Calculated properties

an As dangling bond (backed by two Ga and one As) near the interface of Al2O3 on As-terminated GaAs(001), 1.6 Å into the GaAs from interface 2, the lower As-terminated (001) face of GaAs against Al2O3, total charge +1, reaction: As-H + H on an anion → bare As + H2; r²SCAN + harmonic transition-state theory (remark: one path at one site in one model; the bonds that change differ from those named; an end point may not be fully relaxed; more than one step, with one saddle converged; only H's modes are counted; no tunnelling; not checked against measurements); hydrogen/deuterium rate ratio of the forward reaction at 125 °C: 2.2; hydrogen/deuterium rate ratio of the forward reaction at 400 °C: 1.7
α-cristobalite SiO2(101) with 4.9 NH2 per nm², etch step (*O)3SiF + HF(g) → (*O)2SiF2 + *OH (HF breaking the Si-O back bond, with a neighbouring group of the surface as the proton's relay), 1.63 nm² surface cell; HSE06-D3(BJ)//r²SCAN+rVV10 (remark: not checked against measurements; the surface is metastable, as it has a lower form); energy of adsorption before reaction (negative = favourable): -0.63 eV; reaction energy from separated reactants to product: -0.25 eV; reaction energy at the most favourable site found (product relative to separated reactants): -0.37 eV
monoclinic HfO2 (P21/c), Ti on Hf's site next to interstitial N, charge +2, spin 1/2, about C1 symmetry, nucleus: O with 1 N at 1.36 Å, 1 Ti at 2.22 Å and 2 Hf at 2.29 to 2.40 Å, 1.36 Å from the atom with the most spin; DD-PBE0 on HSE06 geometries; ¹⁷O Fermi contact term: -13.9 MHz; ¹⁷O anisotropic hfi parameter (A∥ − a)/2: -22.3 MHz; C_Q(¹⁷O): -11.6 MHz; net unpaired spin inside the atomic Voronoi polyhedron: 0.116 electrons
reaction Rh(EtCp)(cod)* → Rh(cyclo[CH2CH2CHCHCH2CHCHCH])(EtCp)* + H* on Rh(211) precovered with 1.1 (EtCp) per nm², 1.78 nm² cell, cod: 1,5-cyclooctadiene; optB88-vdW//rev-vdW-DF2 (remark: the same calculation in rev-vdW-DF2 missed its lab check on clean surfaces' barriers; an adsorbate's ring lies on the surface, and has nearly left its metal); transition-state energy relative to the adsorbed reactant: 1.05 eV
reaction 2 Ni(CH2CHCH2)Cp(g) + 101/14 Al(CH3)3(g) → Ni2Al3(s) + 2 Al(CH3)2Cp(g) + 31/14 AlCp(g) + 11/14 H2(g) + 88/7 CH4(g); ωB97M(2) with measured sublimation enthalpies and rev-vdW-DF2's formation energy of the solid (remark: the same calculation in ωB97M-V missed its lab check); reaction enthalpy ΔH at T = 298 K: -4.85 eV
reaction in water in which the ClO⁻ anion oxidizes the Si–H bond of SiH3-H, 3 additional explicit water molecules, 1 M etchant, stepwise oxidation; LC-ωPBE-D3(BJ)/SMD//B3LYP-D4 (remark: this method missed its lab check; no saddle was found, so a constrained structure stands in for it); ΔG of TS1 for Si-O bond formation at 25 °C with respect to the separate reactants: 61.8 kJ mol⁻¹
a single Mo adatom on Al(111) with Mn in a quarter of its top layer; DFT (PBEsol) (remark: not checked against measurements; the adatom is metastable, as it's lower once it enters or rearranges the surface; the adatom is partly embedded, or the surface buckles under it; the added element's arrangement is assumed); exchange diffusion barrier with a surface atom: 0.278 eV
ZrAl3 (I4/mmm), (110) surface, D023 structure, 17.0 Å slab, relaxed in the 1×1 cell, a cut that shares one atomic plane's atoms between the two sides, with Al outermost on both sides, for the outermost Al atom; DFT (r2SCAN) (remark: r2SCAN probably overstates the clean faces' magnetism); z − z_bulk (z along the outward surface normal): -0.23 Å; displacement parallel to the surface from the ideal bulk site: 0.00 Å; Bader charge: -0.25 e; nearest-neighbour Al-Al distance: 2.688 Å
gaseous InF3(OMe2), name: (dimethyl ether)trifluoroindium; binary-encounter-Bethe (BEB) theory on G0W0 levels//ωB97X-D3(BJ) (remark: not checked against measurements); σ_ion (total, electron impact, 15 eV): 0.512 Å²; σ_ion (total, electron impact, 20 eV): 3.00 Å²; σ_ion (total, electron impact, 30 eV): 7.49 Å²; σ_ion (total, electron impact, 50 eV): 12.3 Å²; σ_ion (total, electron impact, 70 eV): 14.1 Å²; σ_ion (total, electron impact, 100 eV): 14.7 Å²
argutite (GeO2), vacancy–As defect pair (V_Ge–As_Ge), charge -2, spin 1/2, about C1 symmetry, nucleus: O with 2 Ge at 1.77 Å, 2.78 Å from the atom with the most spin; hybrid DFT (HSE06) (remark: the sign means little, as η is near 1); C_Q(¹⁷O): -7.01 MHz; EFG asymmetry parameter η: 0.90
gaseous iPrOH, name: isopropanol; G0W0@ωB97X-D3(BJ)//ωB97X-D3(BJ); binding energy of the occupied level numbered 7 from the HOMO, degenerate sets counted once: 15.4 eV; binding energy of the occupied level numbered 8 from the HOMO, degenerate sets counted once: 15.9 eV; binding energy of the occupied level numbered 9 from the HOMO, degenerate sets counted once: 17.6 eV; binding energy of the occupied level numbered 10 from the HOMO, degenerate sets counted once: 19.8 eV
bare (100)-oriented copper surface, N atom (in C6H18N3Sn; bonded to 2 C and Sn, and to Cu of the surface) of reacted Sn(NMe2)4 (split into C6H18N3Sn (on Cu) and C2H6N (on Cu)), areal coverage of 0.99 per square nanometer; RPBE ΔSCF on r²SCAN+rVV10 geometries (remark: not checked against measurements; other products may be lower); N 1s BE shift vs. N bonded to 2 C and Sn in Sn(NMe2)4(g) (WF of adsorbate-free surface added): -0.88 eV
one tungsten atom incorporated on the silicon sublattice of TiSi at 0.7 Å below the Si/Ti-terminated (210) face, axes b < c < a; RPBE on rescaled rev-vdW-DF2 geometries (remark: the same calculation in rev-vdW-DF2 missed its lab check on pure metals); ΔE_sub (W from W(s), Si to Si(s)): 2.99 eV; energy change on moving the impurity to this site from an equivalent site 5.0 Å below the surface: -0.12 eV
bare non-crystalline Al2O3, F atom (in F5W; bonded to W, and to Al of the surface; F-W 2.00 Å, F-surface Al 1.99 Å) of reacted WF6 (split into F5W (on Al and O) and F (on Al)), areal coverage of 0.90 per square nanometer; HSE06 ΔSCF on r²SCAN+rVV10 geometries (remark: not checked against measurements; one small patch, and a learned potential made the glass; other products may be lower; less sure, as electrons probably drifted into a level that the hole pulls down); F 1s binding energy minus that of F bonded to W in gaseous WF6: -1.86 eV
SiH(NMe2)3 adsorbed on bare β-Si3N4(0001), adsorbed as the whole molecule, 0.67 per square nanometre; r²SCAN+rVV10 (remark: not checked against measurements; the surface is metastable, as it has a lower form; at best metastable, as a reacted form is lower in r2SCAN+rVV10); adsorption energy E_ads (negative = exothermic): -3.37 eV
La2Si2O7 (amorphous), reaction La-O + CH3OH → La-OCH3 + H-O of one molecule with one La-O bond, single 2.36 Å bond chosen for low E_TS, 6 O around the attacked La, 1 Si and 2 La around the leaving O, whose other bonds make 101° and 165° with this one; r²SCAN on r²SCAN+rVV10 geometries (remark: not checked against measurements; a learned potential made the glass; other bonds change too; the search is unsure in glasses with a metal); E(pre-reaction complex) − E(empty glass) − E(free molecule): -0.55 eV